formula & symmetry & case & method & result \\
\hline
RuFeIr$_{6}$ & P4/mmm & - & OFR2 & density of states within about 0.4 eV of the Fermi level 0.972 states/eV per atom; largest spin moment on one atom 2.874 μB \\
V3Pd2 & I4/mmm & neutral V vacancy (8-fold site), 25-atom cell & DFT (PBEsol) & density of states within about 0.4 eV of the Fermi level 0.912 states/eV per atom \\